Crystal & Space group & Functional & Permittivity at 633 nm (ε1) & Permittivity at 633 nm (ε2) \\
\hline
BaAg$_4$Ge & Cmcm & r2SCAN & -7.2 & 16 \\
HfTi$_3$C$_2$S$_2$ & P3m1 & r2SCAN & 0.26 & 13 \\
Sr$_2$Cu$_9$Al & Cmmm & r2SCAN & -11 & 8.6 \\
Zr$_3$RhGa$_3$ & Cmcm & r2SCAN & -2.8 & 15 \\
RuPd$_8$ & I4/mmm & r2SCAN & -19 & 25 \\
SrRhPdGa$_2$ & I-4m2 & r2SCAN & -8.9 & 20 \\
Ca4Mg3In2 & P-3m1 & r2SCAN & -7.6 & 13 \\
Y2Zn2In & Cmmm & r2SCAN & -0.76 & 12 \\
Sr2InAs2 & Cmc21 & r2SCAN+rVV10 & 8.9 & 5.7 \\
ordered Ti$_2$Te$_{2.5}$S$_{0.5}$ & C2/m & r2SCAN & 2.5 & 14 \\
Mg$_2$NiGa$_6$ & C2/m & r2SCAN & -17 & 31 \\
Hf8Al & I4/mmm & r2SCAN & -6.6 & 18 \\
LaY$_3$Ga$_4$ & P4/mmm & r2SCAN & -3.7 & 30 \\
Sc$_{12}$Ni$_5$In & Immm & r2SCAN & -2.9 & 18 \\
Y5Cu4Au & P4/mmm & r2SCAN & -3.5 & 5.4 \\
Sr$_3$Ni$_2$Cu$_2$P$_4$ & P-3m1 & r2SCAN & 2.5 & 7.8 \\